Formula	Case	Method	Minimum Pt–Pt distance within the cluster [Å]	Nearest-neighbor distance to a surface Rh atom [Å]	Total Bader charge of the cluster [e]	net Hirshfeld spin moment of the cluster [μB]	Cluster/support interaction energy with the isolated cluster kept at its adsorbed geometry (positive for attraction) [eV]
a 5-atom Pt cluster on Rh(111)	lowest heaped or upright form	GGA-PBEsol	2.59	2.54	-0.52	0.0	12.15